First-principles data

Within DFT (r2SCAN), ordered In0.75Al0.25P0.5As0.5 (space group #5) is found to have a lowest optical phonon at the zone centre (negative if imaginary) of 66.96 cm⁻¹. β-BaZrF6 (-1.5% biaxial strain in the (001) plane) was studied in PET-OMat-S (machine-learned potential), where its lowest optical phonon at the zone centre (negative if imaginary) equals 58.27 cm⁻¹.